Calculated properties

hybrid DFT (HSE06) run on CaTi(BO3)2 (R-3, no. 148) finished: a-axis lattice thermal conductivity at 300 K (BTE, HSE06) = 9.92 W/m-K, BTE-calculated LTC along the b axis at 300 K using HSE06 = 9.92 W/m-K, c-axis lattice thermal conductivity at 300 K from the Boltzmann transport equation with HSE06 = 5.80 W/m-K, MFP below which phonons contribute 50% of κ_lat at 300 K (HSE06, BTE) = 21.9 nm, average isotopically pure lattice thermal conductivity at 300 K (BTE, HSE06) = 8.67 W/m-K, relative contribution of four-phonon processes to the scattering of heat-carrying modes at 300 K, from the Boltzmann transport equation with HSE06 = 5.2 %